First-principles data

Compound	System	Theory	Remark	Mean cation–O bond length for 3-coordinate O on the positively polarized surface [Å]	Mean net Bader charge of O coordinated to 3 metal atoms at the positive polar face [e]	⟨d(M–OH)⟩ for OH bound to 1 cation on the P+ face [Å]	Mean net charge from Bader analysis of OH with 1 cation neighbour on the polarisation's positive face [e]	Mean distance from OH to its 2 neighboring cations at the surface with positive polarization charge [Å]	⟨q_Bader⟩ for OH coordinated by 2 cations on the positive polar face [e]
a free-standing (101) film of 8 cation layers cut from polar orthorhombic (Pca21) Hf0.5Zr0.5O2	polar axis c, Hf and Zr in alternate planes, with 5 H2O taken up on each face per 37 Å² cell	r2SCAN+rVV10	not checked against measurements	2.09	-1.32	2.11	-0.69	2.16	-0.69